| Formula | Symmetry | Method | Remark | E_form [eV/atom] |
|---|---|---|---|---|
| CoNiAlIn | I4/mmm, No. 139 | RPBE | doubtful: it includes the strain energy of another functional's geometry | -0.16 |
| ordered K4Sb2.5P0.5 | Cm, No. 8 | PET-MAD-S 1.6 (machine-learned potential) | - | -0.56 |
| Fe4Ni | C2/m, No. 12 | DFT-PBE | doubtful: it includes the strain energy of another functional's geometry | 0.03 |
| ordered GeTe0.5Se0.5 | Pmc21, No. 26 | MACE-MPA-0 (machine-learned potential) | doubtful: it includes the strain energy of another functional's geometry | -0.14 |
| SrLa | P-6m2 | DFT-PBEsol | - | 0.17 |
| CoNi4Al3Si2 | Amm2, No. 38 | BLYP | doubtful: it includes the strain energy of another functional's geometry | -0.39 |
| ScAlO3 | C2/m, No. 12 | SevenNet-l3i5 (machine-learned potential) | - | -3.26 |
| Mg3RuC4 | Immm, No. 71 | r²SCAN+D3(BJ) | - | 0.09 |